[DD-RSH-CAM] ordered Mg₀.₇₅Cd₀.₂₅Te (P-43m), vanadium-for-Mg substitution, an ordered alloy: minimum V–Te interatomic distance in charge state +1 = 2.69 Å, V displacement from the ideal lattice site, charge state +1 = 0.01 Å, minimum V–Te interatomic distance in charge state 0 = 2.81 Å, V displacement from the ideal lattice site, charge state 0 = 0.16 Å